Calculated properties

## La3MnS6 (lanthanum manganese sulfide) [Cmc21]
r2SCAN+rVV10 results
rms displacement of La along the a axis at 298 K: 0.102 angstrom
root-mean-square displacement of lanthanum atoms along b at 298 K: 0.106 angstrom
rms vibrational amplitude of lanthanum in the c direction at 298 K: 0.101 angstrom
rms displacement of Mn along the a axis at 298 K: 0.129 angstrom
root-mean-square displacement of manganese atoms along b at 298 K: 0.111 angstrom
rms vibrational amplitude of manganese in the c direction at 298 K: 0.096 angstrom

## AuRhS2 [C2/c], at 600 K
DFT-r2SCAN results
phonon thermal conductivity (κph): 5.5 W m⁻¹ K⁻¹
isotopically pure κph: 5.5 W m⁻¹ K⁻¹
lattice contribution to the thermal conductivity with 100 nm grains: 3.9 W m⁻¹ K⁻¹
lattice thermal diffusivity: 2.5 mm²/s
CV/V: 2.17 MJ/(m³ K)
heat-capacity-weighted relative anharmonic linewidth (% of phonon frequency): 4.0

## Sr-Ir-In compound SrIrIn4 [Pmma]
r2SCAN+SOC results
remark: The undoped crystal's own electrons and holes change the coefficient by 10 μV/K or more up to 10²¹ per cm³ at 300 K, up to 10²¹ at 600 K and up to 10²¹ at 900 K, and the second set's often at heavier doping and lower temperature too. Those values hang on the overlap, and on giving electrons and holes the same relaxation time. HSE06 gives these bands no gap
intrinsic σ/τ at 300 K: 210 ×10¹⁸ per Ω m s
intrinsic σ/τ at 600 K: 210 ×10¹⁸ per Ω m s
intrinsic σ/τ at 900 K: 210 ×10¹⁸ per Ω m s

## SiTe [Cmc21]
r2SCAN+SOC results
remark: The undoped crystal's own electrons and holes change the coefficient by 10 μV/K or more up to 10¹⁸ per cm³ at 600 K and up to 10¹⁹ at 900 K, and the second set's often at heavier doping and lower temperature too. Those values, of which some even have their sign reversed, hang on the gap, and on giving electrons and holes the same relaxation time. r2SCAN usually makes a gap too narrow. HSE06 gives these bands a gap of 0.91 eV
undoped a-axis Seebeck coefficient at 300 K: -782 uV/K
undoped a-axis Seebeck coefficient at 600 K: -406 uV/K
undoped a-axis Seebeck coefficient at 900 K: -282 uV/K
undoped thermopower at 300 K with ∇T along b: -486 uV/K
undoped thermopower at 600 K with ∇T along b: -246 uV/K
undoped thermopower at 900 K with ∇T along b: -152 uV/K

## Cs4FeO3 (cesium iron oxide) [P-1]
r2SCAN+U+rVV10 results
vibrational contribution to the free energy at 50 K: 29 meV atom⁻¹
vibrational contribution to the free energy at 100 K: 22 meV atom⁻¹
vibrational contribution to the free energy at 200 K: -5 meV atom⁻¹
vibrational contribution to the free energy at 298 K: -42 meV atom⁻¹
vibrational contribution to the free energy at 600 K: -198 meV atom⁻¹
vibrational contribution to the free energy at 1000 K: -464 meV atom⁻¹

## Na1 P1 Pd1 S4 [I4/mcm], electrons as charge carriers
r2SCAN+SOC results
thermopower at 600 K for a doping level of 1e+18 cm⁻³: -643 uV/K
thermopower at 600 K for a doping level of 1e+19 cm⁻³: -445 uV/K
thermopower at 600 K for a doping level of 1e+20 cm⁻³: -253 uV/K
thermopower at 600 K for a doping level of 1e+21 cm⁻³: -88 uV/K

## Hf1 Se1 Si1 [P4/nmm]
DFT-r2SCAN results
resistivity ρa at T = 300 K: 10 uOhm cm
electrical resistivity along the c axis at 300 K: 110 uOhm cm

## Mn5SnO12 (manganese tin oxide) [C2/m], at T = 300 K
r2SCAN+U+rVV10 results
median vg (heat carriers, highest-κ direction): 4.2 km s⁻¹
median relaxation time of heat-carrying phonons along the highest-κ direction: 9.0 ps

## Sr3La(CN2)2F5 [Cm]
DFT-r2SCAN results
Kurtz–Perry effective second-harmonic generation coefficient dKP: 1.69 pm/V
maximum second-order NLO coefficient d for co-polarized fundamental and SH waves: 2.87 pm/V
Miller coefficient: 0.194 pm/V

## chalcopyrite CdSnAs2 [I-42d], electrons as charge carriers
HSE06+SOC results
thermopower at 300 K for a doping level of 1e+18 cm⁻³: -90 uV/K
thermopower at 300 K for a doping level of 1e+19 cm⁻³: -33 uV/K

## BiNiF5 (bismuth nickel fluoride) [C2/c]
r2SCAN+U results
remark: has imaginary modes; without LO-TO splitting
highest phonon wavenumber at q = 0 (without LO–TO splitting): 531 cm⁻¹

## Ba2Ag2NpS5 (barium silver neptunium sulfide) [C2/m]
r2SCAN+rVV10 results
Ag RMS displacement per axis at 0 K: 0.048 angstrom
Ba RMS displacement per axis at 0 K: 0.040 angstrom
Np RMS displacement per axis at 0 K: 0.031 angstrom
S RMS displacement per axis at 0 K: 0.053 angstrom

## L21 CuAuZn2
DFT-r2SCAN results
remark: has imaginary modes; without LO-TO splitting
highest phonon wavenumber at q = 0 (without LO–TO splitting): 166 cm⁻¹

## CaCo2As2 [I4/mmm]
DFT-r2SCAN results
minimum cobalt–arsenic bond distance d_min: 2.31 angstrom
minimum calcium–arsenic bond distance d_min: 3.15 angstrom

## Ba1 La1 Nb1 O6 Zn1 [P1]
DFT-r2SCAN results
refractive index n for polarisation along θ = 18° from z, φ = 139° from x: 2.179
refractive index n for polarisation along θ = 75° from z, φ = −75° from x: 2.191
refractive index n for polarisation along θ = 81° from z, φ = 18° from x: 2.219

## BaAu2F8 (barium gold fluoride) [I422]
DFT-r2SCAN results
mean Ba on-site force constant: 97 N/m
mean Au on-site force constant: 580 N/m
mean F on-site force constant: 142 N/m